Simulation summary

r2SCAN predicts that SrRhAl₄ (space group P4/nbm) has an energy of formation of -0.32 eV/atom.
r²SCAN+rVV10 predicts that RbBiO₃ (space group R-3) has a net moment of 0.00 μB/atom.
r2SCAN gives Y₂Co₂O₇ (space group Fd-3m) a net moment of 0.00 μB/atom.
r2SCAN gives YSnGe (space group Cmcm) an energy of formation of -0.68 eV/atom.
HSE06+D3 gives Ba₂Sr₂Cu₂MgScO₅TeSeF (space group Pmma) an energy of formation of -2.59 eV/atom.
r²SCAN+rVV10 predicts that C₄N₄S₃ (space group Pbcn) has an energy of formation of 0.55 eV/atom.
r2SCAN predicts that Cs₂PbW₃O₁₂ (space group P4₃32) has a volume of 15.9 Å³/atom.
r2SCAN predicts that Sr₂Bi₂O₇ (110) (space group Imma) (remark: may be polar) has a surface energy of 1.06 J/m2.
r²SCAN+D4 gives scandium(III) selenide (Sc₂Se₃) (space group R-3m) a bulk modulus of 34 GPa.
PBEsol gives TiWN₃ (space group Cmcm) a bulk modulus of 300 GPa.
r2SCAN predicts that La₅Si₄ (space group P6/mmm) has a density of 5.48 g/cm³, an energy above competing phases of 27 meV/atom, a cohesive energy of 5.00 eV/atom and a states at Fermi level of 0.79 per eV per atom. As measured, La5Si4 (P41212) has a density of 5.372 g/cm³ (X-ray).
r2SCAN predicts that Zr₆Al₂N (space group Fm-3m) has a density of 5.86 g/cm³, an energy above competing phases of 107 meV/atom, a cohesive energy of 5.76 eV/atom and a states at Fermi level of 0.89 per eV per atom.